TASK run on O vacancy with added NH near the a-La2O3/a-SiO2 interface, within non-crystalline La2O3, 0.5 Å from interface no. 1 (remark: one site in one model; the glass itself may hold the carrier; the passivant doesn't stay bonded at the defect; includes a wider rearrangement of the stack; involves a charge at which the stack's own anions bond to each other; an unsure charge correction; its depth differs with its charge; the same calculation in HSE06 missed its lab check) finished: Fermi level above the amorphous La2O3 VBM at which charge states +5 and +3 have equal formation energy = 0.75 eV